Calculated properties

WC gives AlHf in #187 a calculated band gap of 0.00 eV. PET-MAD-S 1.6 (machine-learned potential) gives the point defect Sn$_\text{Sb}$ in CuSrSb in #194 (1/8 substitution) a substitution energy of 1.22 eV. PET-MAD-S 1.6 (machine-learned potential) gives the (11-20) surface of MoN in P63/mmc (7.1 Å film) a surface energy of 2.48 J/m2. MACE-MPA-0 (machine-learned potential) gives ZnCoRuGe in #216 a formation energy of -0.15 eV/atom. PBE+D3 predicts that the point defect Vac$_\text{Ba}^{0}$ in Al$_{2}$SrBaAs$_{2}$ in #6 (relative to the pure elements, supercell of 24 atoms) (remark: doubtful) has a formation energy of 2.82 eV. PBE+D3 gives Al$_{5}$P$_{3}$As$_{2}$ (100) in #44 (film thickness 7.9 Å) an electron affinity of 4.40 eV. DFT-HSE06 gives the (11-20) surface of NaGeN in P63mc (9.3 Å film) an ionization energy of 3.56 eV. PET-OMAD-S (machine-learned potential) gives SnPbSSe in #156 a volume of 26.6 Å³/atom.